Simulation summary

crystal & symmetry & method & result \\
\hline
Al$_2$BFe$_5$ & I4/mcm, No. 140 & r2SCAN meta-GGA & plasma frequency anisotropy ω$_p$,mid/ω$_p$,max along the principal axes 0.56; integrated solar absorptance A$_{sol}$ of an optically flat surface 40 %; luminous transmittance in daylight (10 nm film) 22 %; plasmonic figure of merit −ε′/ε″ at 633 nm 0.15; optical reflectivity at a wavelength of 633 nm 59 %; reflectance difference between polarizations at 633 nm 0 points \\
FeSiU & Pnma, No. 62 & r2SCAN meta-GGA & plasma frequency anisotropy ω$_p$,mid/ω$_p$,max along the principal axes 0.98; integrated solar absorptance A$_{sol}$ of an optically flat surface 42 %; luminous transmittance in daylight (10 nm film) 20.5 %; plasmonic figure of merit −ε′/ε″ at 555 nm 0.00; optical reflectivity at a wavelength of 555 nm 53 %; reflectance difference between polarizations at 555 nm 6 points \\
Ca7Tl2AlO2 & Cmmm & r2SCAN meta-GGA & plasma frequency anisotropy ω$_p$,mid/ω$_p$,max along the principal axes 0.84; integrated solar absorptance A$_{sol}$ of an optically flat surface 55 %; plasmonic figure of merit −ε′/ε″ at 1550 nm 0.00; optical reflectivity at a wavelength of 1550 nm 45 %; reflectance difference between polarizations at 1550 nm 29 points \\
IrSe$_5$Y$_6$ & C2/m, No. 12 & r²SCAN+rVV10 & plasma frequency anisotropy ω$_p$,mid/ω$_p$,max along the principal axes 0.99; integrated solar absorptance A$_{sol}$ of an optically flat surface 63 %; luminous transmittance in daylight (10 nm film) 58 %; plasmonic figure of merit −ε′/ε″ at 633 nm 0.00; optical reflectivity at a wavelength of 633 nm 33 %; reflectance difference between polarizations at 633 nm 11 points \\
Hf2S & P63/mmc & r2SCAN meta-GGA & plasma frequency anisotropy ω$_p$,mid/ω$_p$,max along the principal axes 0.98; integrated solar absorptance A$_{sol}$ of an optically flat surface 53 %; luminous transmittance in daylight (200 nm film) 0.00 %; plasmonic figure of merit −ε′/ε″ at 555 nm 0.00; optical reflectivity at a wavelength of 555 nm 49 %; reflectance difference between polarizations at 555 nm 5 points \\
MnPdGe & P-62m & r2SCAN meta-GGA & plasma frequency anisotropy ω$_p$,mid/ω$_p$,max along the principal axes 0.79; integrated solar absorptance A$_{sol}$ of an optically flat surface 44 %; luminous transmittance in daylight (10 nm film) 26 %; plasmonic figure of merit −ε′/ε″ at 633 nm 0.03; optical reflectivity at a wavelength of 633 nm 54 %; reflectance difference between polarizations at 633 nm 5 points \\
KAu3Sn3 & Pmmn & r2SCAN meta-GGA & plasma frequency anisotropy ω$_p$,mid/ω$_p$,max along the principal axes 0.89; integrated solar absorptance A$_{sol}$ of an optically flat surface 35 %; luminous transmittance in daylight (10 nm film) 21 %; plasmonic figure of merit −ε′/ε″ at 633 nm 0.44; optical reflectivity at a wavelength of 633 nm 65 %; reflectance difference between polarizations at 633 nm 12 points \\
La$_2$Ni$_3$Si$_4$Zn & P$\bar{4}$m2, No. 115 & r2SCAN meta-GGA & plasma frequency anisotropy ω$_p$,mid/ω$_p$,max along the principal axes 1; integrated solar absorptance A$_{sol}$ of an optically flat surface 46 %; luminous transmittance in daylight (10 nm film) 32 %; plasmonic figure of merit −ε′/ε″ at 633 nm 0.00; optical reflectivity at a wavelength of 633 nm 46 %; reflectance difference between polarizations at 633 nm 7 points \\